Computed values

A Ga atom (bonded to 4 O; 3.46 Å from the defect) at interstitial H (charge -1; as H on metal; nearest metals Zn at 1.7 Å, In at 1.8 Å, Zn at 2.9 Å, In at 3.2 Å and Ga at 3.3 Å) in low-density amorphous InGaZnO$_{4}$ (4.75 g/cm³) was studied in DFT-r2SCAN (remark: such values missed their lab check; a learned potential made the glass; usually not the lowest form at this charge), where its ⁷¹Ga quadrupolar coupling constant C_Q equals 18.3 MHz and its η (EFG) equals 0.59. Within DFT-r2SCAN, a Ga atom (with a share of the trapped electrons; neighbours O at 1.90, 1.93, 2.08 and 2.19 Å; nearest metal Ga at 2.42 Å; 1.79 Å from the defect) at an O vacancy (charge 0; the missing O was bonded to 3 Ga; nearest metals Ga at 1.3 Å, Ga at 1.8 Å, Ga at 1.9 Å, Ga at 3.2 Å and Ga at 3.4 Å) in amorphous Ga$_{2}$O$_{3}$ (remark: such values missed their lab check; a learned potential made the glass; includes a lasting rearrangement of the glass; the sign means little, as η is near 1) is found to have a ⁷¹Ga quadrupolar coupling constant C_Q of -15.6 MHz and a η (EFG) of 0.93.